Calculated properties

r2SCAN meta-GGA gives the 12 O atoms (those within 4 Å of the defect) at an O vacancy holding one H (charge -1; as H on metal; the missing O was bonded to 1 In, 1 Ga and 1 Zn; nearest metals Ga at 1.7 Å, In at 2.1 Å, Zn at 2.5 Å, Ga at 2.9 Å and Ga at 3.1 Å) in amorphous InGaZnO_x (In/Ga/Zn molar ratio 1/2/1) (remark: not checked against measurements; a learned potential made the glass; it may ionize in a larger cell; metals trap two of the electrons, and in HSE06 such forms are almost never as stable as charge +1; without the cell's charged background, about 0.2 eV higher per unit of positive charge) a mean O 1s binding energy shift in the initial-state approximation, relative to the same atoms without the defect of 0.08 eV.
As measured, CuSn (P63/mmc) has a = 4.198, c = 5.096 Å (NiAs type). DFT (PBEsol) predicts that NiAs-type CuSn (P63/mmc) has a unit-cell edge length a of 4.1162 Å and a cell parameter along the c axis of 4.9834 Å.